6H-silicon carbide, (11-20) plane strained biaxially by +2.4% / EDIP (force field) / total energy per atom referenced to zero strain 17.75 meV/atom / mean in-plane stress σ_∥ (positive = tensile) 11.11 GPa
Mg6O7Zn (R-3m), +1.6% axial strain in the [0001] direction / rigid-ion Morse (force field) / total energy per atom referenced to zero strain 2.018 meV/atom / uniaxial tensile stress (negative in compression) 4.314 GPa
Cd3HgSe2Te2 (Pmm2), (001) plane strained biaxially by -3% / DFT (PBE) / total energy per atom referenced to zero strain 7.565 meV/atom / mean in-plane stress σ_∥ (positive = tensile) -1.237 GPa
wurtzite magnesium telluride (P6_3mc), (0001) plane strained biaxially by +2.4% / PET-MAD-S 1.6 (machine-learned potential) / total energy per atom referenced to zero strain 7.370 meV/atom / mean in-plane stress σ_∥ (positive = tensile) 1.420 GPa
Co3Fe2Ni3 (P4mm), -0.75% axial strain in the [110] direction / MEAM (force field) / total energy per atom referenced to zero strain 0.529 meV/atom / uniaxial tensile stress (negative in compression) -2.037 GPa
delta-molybdenum mononitride (P6_3mc), under uniaxial strain of +3.6% in the [0001] direction, other dimensions fixed / PET-OMAD-S (machine-learned potential) / total energy per atom referenced to zero strain 24.77 meV/atom / uniaxial tensile stress (negative in compression) 21.70 GPa
GeSeSn3Te3 (R3m), (0001) plane strained biaxially by -3% / r2SCAN meta-GGA / total energy per atom referenced to zero strain 7.388 meV/atom / mean in-plane stress σ_∥ (positive = tensile) -1.076 GPa
Mg4Ge2SnSiN8 (P1), +0.75% shear strain between [001] and [100] / PET-MAD-S 1.6 (machine-learned potential) / total energy per atom referenced to zero strain 0.188 meV/atom / τ 0.678 GPa